crystal & system & method & remark & result \\
\hline
interstitial H in amorphous In2O3 (in cells of 150 atoms) & Fermi level at the conduction band minimum, against ½H2 & HISS & a learned potential made the glass; not checked against measurements & std. dev. of formation energy over sites, q = +1 0.30 eV; SD over sites of the formation energy E$_f$ in the -1 charge state (non-hydride configurations excluded at -1) 0.44 eV \\
interstitial H in amorphous In-W oxide (In:W = 5:1) & Fermi level at the conduction band minimum, against ½H2 & HSE06 (relaxed in HSE06) & a learned potential made the glass; not checked against measurements; single trapped electrons weren't searched, and may be lower in hybrids & std. dev. of formation energy over sites, q = +1 0.24 eV; std. dev. of formation energy over sites, q = -1 0.30 eV; SD over sites of the formation energy E$_f$ in the -1 charge state (non-hydride configurations excluded at -1) 0.29 eV \\
fluorine incorporated in place of oxygen in an amorphous Ga-Zn-O network (Ga-to-Zn ratio of 2 to 1) & Fermi level at E$_c$, μ referenced to ½E[F$_2$] and ½E[O$_2$] & HSE06 & a learned potential made the glass; not checked against measurements & std. dev. of formation energy over sites, q = +1 0.42 eV; std. dev. of formation energy over sites, q = -1 0.51 eV \\
an O vacancy holding one H in amorphous Sn-Zn oxide (Sn:Zn = 1:1) & Fermi level at the conduction band minimum, against ½O2 and ½H2 & HSE06 (relaxed in HSE06) & a learned potential made the glass; not checked against measurements & std. dev. of formation energy over sites, q = +1 0.53 eV \\